* gaseous SbF2Br, name: bromodifluoroantimony: binary-encounter-Bethe (BEB) theory on G0W0 levels//ωB97X-D3(BJ) (remark: this method missed its lab check) peak electron-impact total ionization cross section (TICS) 9.95 Å²